Simulation summary

compound & symmetry & theory & valence-band separation Ev1 − Ev2 [eV] \\
\hline
Cs2HgCdF6 & Fm-3m & r2SCAN & 0.00 \\
Ag2UW2O10 & Pnma & r2SCAN & 0.00 \\